LDA run on ordered ReS1.5Se0.5 [No. 156] finished: net spin moment = 0.00 Bohr magnetons per atom
PBEsol run on CuPr2O4 [No. 139], [100] axis strained by -3%, remaining dimensions unchanged finished: net spin moment = 0.50 Bohr magnetons per atom
PBE+U run on MgNi2Ta2O8 [C2/c] finished: net spin moment = 0.31 Bohr magnetons per atom
LDA run on SnMnCu2O4 [No. 121] finished: net spin moment = 0.57 Bohr magnetons per atom
PBE+U run on FeLiS2O8 [No. 12], pressurized to 4 GPa finished: net spin moment = 0.42 Bohr magnetons per atom
PW91 run on Pd6PtCo7 [No. 123] finished: net spin moment = 1.13 Bohr magnetons per atom
PBE run on Fe2V4C [No. 227] finished: net spin moment = 0.00 Bohr magnetons per atom
PBE run on antiperovskite Co4N finished: net spin moment = 1.27 Bohr magnetons per atom
PBE run on MnSe [No. 119], +2% biaxial strain in (110), no Poisson relaxation finished: net spin moment = 0.00 Bohr magnetons per atom
LDA run on MnBiSe3 [No. 12] finished: net spin moment = 0.00 Bohr magnetons per atom
r2SCAN run on CaCu5-type Ni5La, pressurized to 4 GPa (remark: doubtful) finished: net spin moment = 0.27 Bohr magnetons per atom
PBE+U run on Ru4Mn3CdO12 [No. 204] finished: net spin moment = 0.35 Bohr magnetons per atom
PBEsol run on Ni8PtFe3 [No. 47] finished: net spin moment = 1.17 Bohr magnetons per atom
PBE+D3(BJ) run on SnVSe4 [No. 164], +1% strain applied along the [11-20] axis finished: net spin moment = 0.19 Bohr magnetons per atom
r2SCAN run on RhMnLiO4 [No. 74], +2% strain applied along the [100] axis finished: net spin moment = 0.43 Bohr magnetons per atom
PBE+U run on Ti4Co3CaO12 [No. 204] finished: net spin moment = 0.45 Bohr magnetons per atom